{"compound": "Ta5Cr4Ru", "space_group": "P4/mmm", "method": "DFT-r2SCAN", "total magnetic moment per atom [μ_B/atom]": 0.0}
{"compound": "Ga2Co5Mn", "space_group": "#139", "method": "DFT-r2SCAN", "total magnetic moment per atom [μ_B/atom]": 1.3}
{"compound": "NbCs2Br2Cl4", "space_group": "#139", "method": "r²SCAN+rVV10", "total magnetic moment per atom [μ_B/atom]": 0.1}
{"compound": "YCu3Pd4O12", "space_group": "Im-3", "method": "DFT-r2SCAN", "total magnetic moment per atom [μ_B/atom]": 0.2}
{"compound": "IrLa7I12", "space_group": "#148", "method": "r²SCAN+rVV10", "total magnetic moment per atom [μ_B/atom]": 0.0}
{"compound": "Co5Pd", "space_group": "Cmmm", "method": "DFT-r2SCAN", "total magnetic moment per atom [μ_B/atom]": 1.6}
{"compound": "RaPaP2O8", "space_group": "#15", "method": "DFT-r2SCAN", "total magnetic moment per atom [μ_B/atom]": 0.0}
{"compound": "PdMnO4", "space_group": "#12", "method": "r²SCAN+U+rVV10", "total magnetic moment per atom [μ_B/atom]": 0.0}
{"compound": "NiSbP2O8", "space_group": "#11", "method": "r²SCAN+U", "total magnetic moment per atom [μ_B/atom]": 0.0}
{"compound": "Tl2Cu2NpS4", "space_group": "C2/m", "method": "DFT-r2SCAN", "total magnetic moment per atom [μ_B/atom]": 0.3}
{"compound": "Ni2MnO2(BO3)", "space_group": "Pbam", "method": "r²SCAN+U", "total magnetic moment per atom [μ_B/atom]": 0.0}
{"compound": "UNpN2", "space_group": "R-3m", "method": "DFT-r2SCAN", "total magnetic moment per atom [μ_B/atom]": 0.0}